At the GGA-PBEsol level, Sr2FeNbO6 (space group #225) shows a DOS within ~0.4 eV of EF of 0.304 states/eV per atom, a spin polarisation in the vicinity of the Fermi level of -92.34 % and a largest local magnetic moment (spin contribution) of 0.872 Bohr magnetons.
At the r²SCAN+rVV10+SOC level, La2PbI2 (space group #166) shows a formation energy from the elements of -1.6 eV atom⁻¹.
At the DD-RSH-CAM level, Sn_Zn in gahnite (ZnAl2O4) (1 in 8) (remark: doubtful) shows a theoretical largest eigenvalue gap in the neighborhood of the Fermi level of 4.124 eV.
According to r²SCAN, In2AlAsSb2 (space group #22) has a DOS within ~0.4 eV of EF of 0.381 states/eV per atom.